At the RPBE//rev-vdW-DF2 level, HCOO adsorbed on the Ru(0001) surface with 1.9 preadsorbed Cp ligands per nm² (slab area 1.59 × 10⁻¹⁴ cm² per cell) (remark: the same calculation in rev-vdW-DF2 missed its lab check on clean surfaces) shows a reaction energy to form it from the gases H2O, CH4 and H2 of 1.53 eV.
According to HSE06, O interstitial in an amorphous Ga-Zn mixed oxide (Ga:Zn = 1:5 by moles of metal) (mean over 3 sites with 4 Zn around the defect's anion, Fermi level at the conduction band minimum, against ½O2) (remark: a learned potential made the glass; not checked against measurements, and a related check on crystals missed) has a charged-state formation energy (q = -2) of -1.59 eV.